Calculated properties

| Formula | Symmetry | Theory | Result |
|---|---|---|---|
| BaSrAu2AsP | C2221 | PET-MAD-S 1.6 (machine-learned potential) | Voigt–Reuss–Hill shear modulus 30.65 GPa; Young's modulus E in the Hill approximation 78.84 GPa; frequency of the highest optical mode at Γ in the computed cell 285.2 1/cm; mixing energy relative to BaSrAu$_{2}$P$_{2}$ and BaSrAu$_{2}$As$_{2}$ in the I$\bar{4}$m2 structure 5.963 meV per atom; isotropic Poisson ratio (VRH) 0.286; longitudinal wave speed c$_{L}$ in a polycrystal 3.605 km s⁻¹ |
| ordered Cd$_{0.2}$Hg$_{0.8}$Se$_{0.6}$S$_{0.4}$ | P1 | PET-OMAD-S (machine-learned potential) | Voigt–Reuss–Hill shear modulus 13.94 GPa; Young's modulus E in the Hill approximation 38.44 GPa; frequency of the highest optical mode at Γ in the computed cell 263.1 1/cm; mixing energy relative to CdHg$_{4}$Se$_{5}$ and CdHg$_{4}$S$_{5}$ in the I$\bar{4}$ structure 4.504 meV per atom; isotropic Poisson ratio (VRH) 0.379; longitudinal wave speed c$_{L}$ in a polycrystal 3.104 km s⁻¹ |